Calculated properties

- In4PdLa in P21/m, no. 11: r2SCAN lattice constant a 4.594 Å, lattice constant b 7.378 Å, lattice constant c 8.838 Å
- La8Ge5Bi in I-4, no. 82, gallium atom occupying a germanium lattice site (site 1 of 2), 1/10 substitution: LDA density of states within about 0.4 eV of the Fermi level 0.668 states/eV per atom
- ferrite (Fe), substitutional silicon atom, 1/32 substitution: PBEsol density of states within about 0.4 eV of the Fermi level 0.907 states/eV per atom, spin polarisation near the Fermi level 31.59 %, net spin moment of the cell 64.67 μB, largest spin moment on one atom 2.230 μB
- WCo6Mn6Ge5 in Cm, no. 8, near configuration: PBEsol density of states within about 0.4 eV of the Fermi level 0.888 states/eV per atom, spin polarisation near the Fermi level -8.50 %, net spin moment of the cell 25.97 μB, largest spin moment on one atom 2.661 μB, interaction energy of the pair (negative for attraction) -0.521 eV
- GaCu3La2 in Fmmm, no. 69: HSE06 formation energy -0.3 eV/atom
- orthorhombic PbCaO3(001) surface, slab thickness = 8.5 Å: HISS ionization energy 7.2 eV
- Ni2LaMgP2(11-20) surface in P-3m1, no. 164, slab thickness = 4.0 Å: HSE06 (remark: doubtful: it includes the strain energy of another functional's geometry) surface energy 1.1 J/m2
- ordered Cd0.25Zn0.75S0.5Se0.5 in Pm, no. 6, aluminum atom occupying a zinc lattice site (site 2 of 3), 1/12 substitution: r²SCAN+D4 calculated widest gap near the Fermi level 1.933 eV, calculated gap between filled and empty levels 0.000 eV
- NiSe2 in P-3m1: optB86b-vdW density of states within about 0.2 eV of the Fermi level 0.490 states/eV per atom, mean Fermi velocity 5.109 10⁵ m/s
- In2Ga2B4AsP7 in P1: MACE-MPA-0+D3(BJ) (machine-learned potential) formation energy -0.1 eV/atom
- W2NbZrN4(11-20) surface in P-6m2, no. 187, slab thickness = 7.3 Å: r²SCAN+SOC work function 4.0 eV
- AlIn2Mg9 in P4/mmm, no. 123, neutral aluminum interstitial, 48-atom supercell: r2SCAN largest shift of a host atom 1.238 Å